formula, symmetry, system, functional, maximum displacement of a host atom from its unrelaxed position [Å]
rhombohedral Fr₂HCl, R-3m, "neutral francium interstitial, cell size N_atoms = 28", DFT (r2SCAN), 0.779